Computed values

Crystal	Theory	Remark	Result
glassy InSe (atomic ratio In:Se = 12:88)	r2SCAN+rVV10	a learned potential made the glass; this method failed its lab check; its conductivities tend to be low	harmonic (Allen-Feldman) thermal conductivity at 600 K 0.136 W/m-K
glassy Ti30.6Sr4.2O65.3	r2SCAN+rVV10	a learned potential made the glass; this method failed its lab check; its conductivities tend to be low	harmonic (Allen-Feldman) thermal conductivity at 100 K 0.503 W/m-K; harmonic (Allen-Feldman) thermal conductivity at 150 K 0.734 W/m-K; harmonic (Allen-Feldman) thermal conductivity at 200 K 0.903 W/m-K; harmonic (Allen-Feldman) thermal conductivity at 250 K 1.02 W/m-K; harmonic (Allen-Feldman) thermal conductivity at 400 K 1.22 W/m-K; harmonic (Allen-Feldman) thermal conductivity at 500 K 1.28 W/m-K
glassy SiTe (atomic ratio Si:Te = 12:88)	r2SCAN+rVV10	a learned potential made the glass; this method failed its lab check; its conductivities tend to be low	harmonic (Allen-Feldman) thermal conductivity at 600 K 0.121 W/m-K
glassy Al19.3Ti9.6Zr4.8Bi3.3O62.9	r2SCAN+rVV10	a learned potential made the glass; this method failed its lab check; its conductivities tend to be low	harmonic (Allen-Feldman) thermal conductivity at 100 K 0.440 W/m-K; harmonic (Allen-Feldman) thermal conductivity at 150 K 0.680 W/m-K; harmonic (Allen-Feldman) thermal conductivity at 200 K 0.863 W/m-K; harmonic (Allen-Feldman) thermal conductivity at 250 K 0.997 W/m-K; harmonic (Allen-Feldman) thermal conductivity at 400 K 1.22 W/m-K; harmonic (Allen-Feldman) thermal conductivity at 500 K 1.29 W/m-K
amorphous Al50Ba24Hf18La8 oxynitride with 22% N	r2SCAN+rVV10	a learned potential made the glass; this method failed its lab check; its conductivities tend to be low	harmonic (Allen-Feldman) thermal conductivity at 600 K 0.725 W/m-K